Calculations on Cu2ScGaO4 (P-3m1) with RPBE yield a polycrystalline shear modulus in the Voigt-Reuss-Hill approximation of 44.44 GPa, a Young's modulus E in the Hill approximation of 119.2 GPa, an elastic stiffness constant C11 of 184.9 GPa, an elastic stiffness constant C12 of 62.35 GPa and an elastic stiffness constant C13 of 82.70 GPa.

Calculations on ZrOS (P213) with PBE yield a polycrystalline shear modulus in the Voigt-Reuss-Hill approximation of 52.41 GPa, a Young's modulus E in the Hill approximation of 138.7 GPa, an elastic stiffness constant C11 of 199.2 GPa, an elastic stiffness constant C12 of 97.12 GPa and an elastic stiffness constant C44 of 53.33 GPa.